DFT results

r2SCAN with hybrid band edges run on a-Er₀.₉Si₀.₁O₁.₁₃N₀.₂₈/GaN (remark: a learned potential made the glass; this method failed a lab check: barrier for electrons; 4f levels left out) finished: electron barrier = 1.724 eV
HSE06 hybrid DFT run on Ga in place of Si at the interface of NiSi(101) on Si(111), 1.95×10¹⁴ per cm² (remark: an idealized interface; the same calculation in r2SCAN failed its lab check) finished: electron barrier = 0.66 eV, hole barrier = 0.50 eV
r2SCAN with HSE06 band edges run on MoNi₃/3C-SiC(110) (remark: this method failed its lab check) finished: electron barrier = 0.54 eV, hole barrier = 1.68 eV
r2SCAN+rVV10 with HSE06 band edges run on V(110) on ZrO₂(001) (tetragonal zirconia structure) finished: electron barrier = 1.02 eV
r2SCAN with hybrid band edges run on a-Sr₂Tb₂O₅/GaN (remark: a learned potential made the glass; this method failed a lab check: barrier for electrons; 4f levels left out) finished: electron barrier = 1.31 eV
r2SCAN+rVV10 with HSE06 band edges run on tetragonal MoSi₂(001) deposited on orthorhombic Ag₃AsS₄(010) (remark: this method failed a lab check: a barrier's change between two metals on one substrate) finished: electron barrier = 0.57 eV, hole barrier = 1.02 eV
r2SCAN with HSE06 band edges run on Pb on AlGaN2(0001) (remark: this method failed its lab check) finished: electron barrier = 1.54 eV, hole barrier = 2.65 eV
r2SCAN+rVV10 with HSE06 band edges run on monolayer SnSe₂/PtTe₂ interface (remark: this method failed a lab check: a barrier's change between two contacts, against spectra) finished: electron barrier = 0.173 eV, hole barrier = 1.262 eV
r2SCAN+rVV10 with HSE06 band edges run on monolayer ZrS₂/Sn(100) interface (remark: this method failed a lab check: a barrier's change between two contacts, against spectra) finished: electron barrier = 0.312 eV, hole barrier = 1.674 eV
r2SCAN with HSE06 band edges run on WP2 on AlN(000-1) (remark: this method failed its lab check) finished: electron barrier = 2.38 eV, hole barrier = 3.23 eV
r2SCAN+rVV10 with HSE06 band edges run on Sr(111) on Ta₃N₅(110) (pseudobrookite structure) finished: electron barrier = 0.17 eV
r2SCAN+rVV10 with HSE06 band edges run on tetragonal Hf₃Ge(110) deposited on cubic GaP(110) (remark: this method failed a lab check: a barrier's change between two metals on one substrate) finished: electron barrier = 1.20 eV, hole barrier = 1.01 eV
r2SCAN with hybrid band edges run on amorphous Ga0.6Y0.4O0.91N0.39 on InGaAs2 (remark: a learned potential made the glass; this method failed its lab check) finished: electron barrier = 1.586 eV, hole barrier = 1.712 eV
r2SCAN+rVV10 with HSE06 band edges run on Imm2 Cu2SnTe3(010) on P4/nmm PrSF(001) (remark: this method failed a lab check: a barrier's change between two metals on one substrate; 4f levels left out) finished: electron barrier = 0.02 eV, hole barrier = 2.06 eV
r2SCAN+rVV10 with HSE06 band edges run on orthorhombic Co₂Si(100) deposited on orthorhombic Ca₃SiO(110) (remark: this method failed a lab check: a barrier's change between two metals on one substrate) finished: electron barrier = 0.88 eV, hole barrier = -0.33 eV
r2SCAN with HSE06 band edges run on TiCu/N-terminated diamond(100) (remark: this method failed its lab check) finished: electron barrier = 3.75 eV, hole barrier = 1.54 eV
r2SCAN with HSE06 band edges run on Er3Si5 on Si(111), with segregated P (remark: this method failed its lab check; 4f levels left out) finished: electron barrier = 0.15 eV, hole barrier = 0.97 eV
r2SCAN+rVV10 with HSE06 band edges run on Fe(110) on NaCl(001) (rock salt structure) finished: electron barrier = 2.40 eV
r2SCAN with HSE06 band edges run on YAs/4H-SiC(0001̄) (remark: this method failed its lab check) finished: electron barrier = 2.82 eV, hole barrier = 0.32 eV
r2SCAN+rVV10 with HSE06 band edges run on Pt(111) on HfO2(210) (polar orthorhombic hafnia structure) finished: electron barrier = 3.47 eV; vs experiment: Pt on HfO2: Schottky barrier for electrons = 3.3 eV (film, from band gap minus valence band offset, XPS)
r2SCAN with HSE06 band edges run on V3Sn on H-terminated diamond(111) (remark: this method failed its lab check) finished: electron barrier = 4.83 eV, hole barrier = 0.47 eV
r2SCAN with HSE06 band edges run on TaN/F-terminated diamond(111) (remark: this method failed its lab check) finished: electron barrier = 0.38 eV, hole barrier = 4.91 eV
r2SCAN with HSE06 band edges run on Mg2La on AlGaN2(0001) (remark: this method failed its lab check) finished: electron barrier = 0.31 eV, hole barrier = 3.87 eV
r2SCAN with HSE06 band edges run on Er₃Si₅/β-Ga₂O₃(001) (remark: this method failed its lab check; 4f levels left out) finished: electron barrier = -0.11 eV, hole barrier = 4.30 eV